First-principles data

[HSE06 (partly with r2SCAN force constants) + T-matrix and Boltzmann transport] zincite (zinc monoxide), Se at the O position, neutral, averaged over directions (remark: the same calculation in r2SCAN missed its lab check): κ_lat(300 K) at a defect concentration of 1×10¹⁷ cm⁻³ = 54.1 W/mK, lattice thermal conductivity κL (300 K, 1e18 defects/cm³) = 53.5 W/mK, κph (T = 300 K, n_def = 1 × 10¹⁹ cm⁻³) = 49.3 W/mK, lattice thermal conductivity at room temperature for a defect concentration of 1 × 10²⁰ cm⁻³ = 34.9 W/mK, κph (T = 300 K, n_def = 1 × 10²¹ cm⁻³) = 16.5 W/mK
[r²SCAN] Hf0.5Zr0.5O2 (polar orthorhombic Pca2₁) doped with Er on 18.8% of the cation sublattice and charge-balanced by vacancies on 4.69% of O sites, stress-free, one quasi-random Hf13Zr13Er6O61 cell, single domain, axis 1 the long one and 3 along the polarization as counted from fluorite (remark: not checked against measurements; the polar phase is strongly distorted; a more distorted form of the stress-free polar phase is lower; functionals disagree widely): piezo coefficient d33 = -0.9 pm/V, d33,f (clamped film, along c) = -1.47 pm/V
[rev-vdW-DF2//PBE0-D3(BJ)] the gas-phase reaction Ti(N(CH3)2)2Cl2 → Ti(CH3NCH2)(N(CH3)2)Cl2 + H (remark: not checked against measurements): reaction enthalpy at 298 K = 343.9 kJ/mol
[LAK + Boltzmann transport with a constant mean free path] MgNi2-type NbZn2, r2SCAN structure (remark: the same calculation in r2SCAN missed its lab check; the mean Hall coefficient's sign depends on the scattering that is assumed): low-field ordinary Hall constant at 295 K for a field applied along the a direction (positive if hole-like) = 5.00 ×10⁻¹⁰ m³/C, ordinary weak-field Hall coefficient at 295 K with the field along the c axis (negative for electron-like carriers) = -5.76 ×10⁻¹⁰ m³/C, direction-averaged initial slope dρ_H/dB of the ordinary Hall resistivity at 295 K (negative if electron-like) = 1.41 ×10⁻¹⁰ m³/C
[r2SCAN with half a core hole] amorphous In-Ga-Zn-O (In:Ga:Zn = 1:3:2), mean spectrum of 8 random O atoms, defect-free, quenched sample 1, 1 eV broadening, energy scale calibrated to ZnO's measured peak (remark: not checked against measurements; a learned potential made the glass): σ_peak (O K-edge absorption, 1st of 2 peaks) = 1.09 Mb, O K-edge absorption cross section at the 2nd of 2 peaks = 0.76 Mb
[r2SCAN+rVV10] amorphous SiO2 with 4.1 OH/nm², (2,4-dimethylpentadienyl)(ethylcyclopentadienyl)ruthenium adsorbed on a full inhibitor layer of (dimethylamino)trimethylsilane (bound by SiMe3(NMe2) + H* → SiC3H9* + C2H7N; 2.8 per nm²), less one molecule per cell,, 1.45 nm² cell (remark: not checked against measurements; one patch of a glass that a learned potential made; the slab has a lower form): adsorption energy for molecular (undissociated) adsorption, negative if favorable = -0.78 eV
[ωB97M-V//ωB97X-D3(BJ)] the gas-phase dissociation Zn(O2CH)2⁺ (rearranged) → Zn(O2CH) + O2CH⁺ (rearranged) (remark: not checked against measurements): energy of dissociation at 0 K = 1.46 eV
[r²SCAN] amorphous In-Zn oxide (In:Zn = 1:1), O atom (bonded to 2 In and 2 Zn; 3.37 Å from the defect) at an O vacancy (charge 0; the missing O was bonded to 1 In and 3 Zn; nearest metals In at 1.7 Å, Zn at 1.7 Å, Zn at 1.7 Å, Zn at 2.6 Å and Zn at 3.3 Å) (remark: such values missed their lab check; a learned potential made the glass): ¹⁷O QCC (C_Q) = 2.58 MHz, quadrupole asymmetry parameter η = 0.70
[rev-vdW-DF2] bilayer of WSSe (S-W-Se from the bottom) on WSe2 sliding from AbA BcB to AbA CaC stacking, sites lettered from the bottom, anions in capitals, strained to a common lattice (remark: not checked against measurements; sensitive to the choice of valence shells): interlayer binding energy (in AbA BcB stacking) = 22.84 meV/Å², sliding barrier (out of AbA BcB stacking) = 20.57 meV per unit cell, sliding barrier per area (out of AbA BcB stacking) = 2.229 meV/Å², barrier to interlayer sliding (initial stacking AbA CaC) = 13.02 meV per unit cell, peak interlayer shear stress (out of AbA BcB stacking) = 569 MPa
[rev-vdW-DF2//r2SCAN+rVV10] pristine (100) surface of TiN, tricarbonyl(1,3-cyclohexadiene)ruthenium adsorbed on a full inhibitor layer of pyridine (bound by pyridine → C5H4N* + ½ H2; 4.5 per nm²), 1.78 nm² cell (remark: not checked against measurements; its electronic state is in doubt): adsorption energy for molecular (undissociated) adsorption, negative if favorable = -0.46 eV
[r2SCAN+rVV10] w-AlN:Sc with Sc at 33.3% of cation sites, (0001) film at -3% biaxial strain, one quasi-random Al32Sc16N48 cell, uniform polarization reversal through the layered hexagonal structure: V‡ per cation site = 20.16 Å3, c/a (TS) = 1.470, theoretical bandgap (at the transition state) = 1.9 eV
[r2SCAN+rVV10//rev-vdW-DF2] elementary step CH2NH2* + * → CHNH2* + H* on Ru(10-11) (remark: the same calculation in rev-vdW-DF2 missed its lab check): forward activation barrier from the adsorbed reactant = 0.35 eV